HfTi3O8 (C222) / DFT-HSE06 (remark: doubtful: it includes the strain energy of another functional's geometry) / formation energy referenced to the I41/amd phases of TiO2 and HfO2: 15.73 meV per atom
tetragonal ordered Hf0.5Ti0.5O2 (I-4m2) / MACE-MPA-0 (machine-learned potential) / formation energy referenced to the I41/amd phases of TiO2 and HfO2: 13.64 meV per atom